Calculated properties

Co (Fm-3m), C trapped at a vacancy, ferromagnetic, C next to 5 Co / PBEsol on rescaled RPBE geometries (remark: not checked against measurements) / E_b of interstitial C to the vacancy (no ZPE, E_b > 0 for attraction) 0.17 eV / ZPE-corrected binding energy E_b between interstitial C and the vacancy (RPBE ZPE, positive when binding is favourable) 0.18 eV
Al2Pt (Fm-3m, cubic), C at a vacancy trap on the Al sublattice, C environment: 4 Al + 1 Pt, off-lattice host Pt / r2SCAN+rVV10 on rescaled r2SCAN geometries (remark: not checked against measurements; a lower, broken-up form of the interstitial isn't counted) / E_b of interstitial C to the vacancy (no ZPE, E_b > 0 for attraction) 1.18 eV / vacancy trap binding energy for the carbon interstitial (attraction positive, r2SCAN ZPVE included) 1.19 eV
NZr (Fm-3m, cubic), C at a vacancy trap on the N sublattice, C at a site neighboring 6 Zr / r²SCAN (remark: not checked against measurements) / E_b of interstitial C to the vacancy (no ZPE, E_b > 0 for attraction) 6.02 eV / binding energy E_b between the vacancy and the C interstitial (zero-point vibrations included, positive if binding is favourable) 6.02 eV
Ni3Al (Pm-3m), C trapped at a vacancy of Al, C next to 6 Ni / RPBE on rescaled r2SCAN geometries (remark: not checked against measurements; run without spin, though r2SCAN would give the crystal moments) / E_b of interstitial C to the vacancy (no ZPE, E_b > 0 for attraction) 0.13 eV / vacancy trap binding energy for the carbon interstitial (attraction positive, r2SCAN ZPVE included) 0.14 eV